Simulation summary

When a P atom (bonded to 3 C) of gaseous trimethylphosphine (PMe3) (one molecule in free space) is calculated with CCSD(T) with a fixed core hole on r²SCAN+rVV10 geometries, the core-level P 2p3/2 binding-energy shift (relative to P bonded to 3 H in gaseous PH3) is -1.15 eV.